DFT results

formula & symmetry & functional & remark & r2SCAN dissociative adsorption energy of H$_{2}$O (adjacent fragments) [eV] \\
\hline
InRh$_{2}$Ba$_{2}$(11-1) surface & C2/c & r2SCAN & on (11−1), O next to Ba, H to Rh & -2.79 \\
AlCu$_{9}$Sr$_{2}$(110) surface & Cmmm & r2SCAN & on the SrCu side of (110), next to Cu and Sr & -2.36 \\